- monoclinic CuHg₂InSe₄ (No. 8): vdW-DF3-opt1 formation enthalpy -0.2 eV per atom